{"compound": "rock-salt KF", "measured": "zone-centre TO phonon = 190 cm⁻¹ (cubic)", "method": "PBEsol", "zone-centre transverse optical phonon frequency [cm⁻¹]": 179}
{"compound": "NaI", "space_group": "Fm-3m", "measured": "zone-centre TO phonon = 117 cm⁻¹ (infrared reflectivity oscillator fit)", "method": "RPBE", "zone-centre transverse optical phonon frequency [cm⁻¹]": 85.1}